Q: What does r2SCAN give for cuprous phosphate (P-3m1)?
A: The net magnetic moment is 0.00 μB per atom.

Task: estimate the r2SCAN result for LiCo4P12 (Im-3).
Answer: net magnetic moment 0.00 μB per atom

Q: What does r2SCAN give for Pb3Hf2O10 (Pbcn)?
A: The net magnetic moment is 0.00 μB per atom.

Task: estimate the HSE06 result for CsGaO<sub>4</sub>Ti (Pna2<sub>1</sub>).
Answer: net magnetic moment 0.00 μB per atom

Q: What does r2SCAN give for Sc2Zr5GeSe14 (P-1)?
A: The net magnetic moment is 0.00 μB per atom.

Task: estimate the r2SCAN result for TiSi39C40 (Pm).
Answer: net magnetic moment 0.00 μB per atom

Q: What does HSE06 give for EuO<sub>3</sub>Tc (Pnma)?
A: The net magnetic moment is 0.00 μB per atom.

Task: estimate the r2SCAN result for PrRu2Si2 (Fddd) (remark: 4f moments left out).
Answer: net magnetic moment 0.00 μB per atom
As measured, PrRu2Si2 (I4/mmm) has a saturation moment per atom of 0.538 μB (bulk magnetization).

Q: What does r2SCAN give for Y4Se5 (I4/m)?
A: The net magnetic moment is 0.00 μB per atom.

Task: estimate the r2SCAN result for C<sub>6</sub>Hg<sub>5</sub>Zr<sub>8</sub> (P2/m).
Answer: net magnetic moment 0.00 μB per atom

Q: What does r2SCAN give for B<sub>11</sub>BeLiMgSi<sub>2</sub> (Cmc2<sub>1</sub>)?
A: The net magnetic moment is 0.00 μB per atom.

Task: estimate the HSE06+D3 result for ordered Sn<sub>0.5</sub>Ge<sub>0.5</sub>N (I-42d).
Answer: net magnetic moment 0.00 μB per atom

Q: What does r2SCAN give for C<sub>3</sub>Nb<sub>2</sub>Y (P6<sub>3</sub>/mmc)?
A: The net magnetic moment is 0.00 μB per atom.

Q: What does r2SCAN give for AcB<sub>2</sub>C (R-3m)?
A: The net magnetic moment is 0.00 μB per atom.

Q: What does r2SCAN0 give for EuMg<sub>8</sub>O<sub>16</sub>Sr<sub>7</sub> (Pm) (remark: the magnetic order is undecided)?
A: The net magnetic moment is 0.22 μB per atom.

Task: estimate the r2SCAN result for Hf2TaW3 (P63/mmc).
Answer: net magnetic moment 0.00 μB per atom